{"formula": "orthorhombic MoMnB2", "sg": "#59", "case": "(001) surface plane, NM calculation", "xc": "r²SCAN", "workfunction [eV]": 4.54}
{"formula": "orthorhombic Ho3GaS6", "sg": "#36", "xc": "r²SCAN", "modulus of rigidity [GPa]": 34, "elastic modulus [GPa]": 89}
{"formula": "tetragonal Cd4BeTe5", "sg": "#82", "case": "substitutional Li impurity at the Cd site", "xc": "a hydrogen-like model (on r2SCAN+rVV10's band mass)", "remark": "a hydrogen-like estimate", "acceptor level above the VBM [eV]": 0.06, "depth of the deepest CTL from the closest band edge [eV]": 0.06}
{"formula": "hexagonal KSbTeO6", "sg": "#188", "case": "(0001) surface plane", "xc": "r2SCAN+rVV10", "VBM depth below vacuum [eV]": 5.86}
{"formula": "tetragonal CuZn2AlSe4", "sg": "#82", "xc": "r2SCAN+rVV10", "V/N [Å^3/atom]": 21.9}
{"formula": "UCoGe", "sg": "Pnma", "case": "(101) surface", "xc": "RPBE", "RPBE-calculated hydrogen adsorption energy ΔE_H* [eV]": -0.46, "OH adsorption energy using the revised PBE functional of Hammer, Hansen and Nørskov [eV]": -1.51, "ΔE_H* − ΔE_OH* from RPBE [eV]": 1.04}
{"formula": "orthorhombic GdAsTe", "sg": "#62", "xc": "HSE06", "calculated VBM–CBM gap [eV]": 0.52}
{"formula": "rhombohedral AlGeTe", "sg": "#166", "xc": "r2SCANh", "calculated VBM–CBM gap [eV]": 1.38}